With r²SCAN on HSE06 geometries, we obtain for a hafnium-for-gallium substitution in GaP (charge -1, spin 1, about C3v symmetry, nucleus: P with 3 Ga at 2.34 Å and 1 Hf at 2.48 Å, 2.48 Å from the atom with the most spin, mean of 3 alike) (remark: the isotropic part lacks core polarization) an A_iso(³¹P) of -42.7 MHz and a ³¹P anisotropic hyperfine coupling constant b (A∥ = a + 2b) of -0.78 MHz.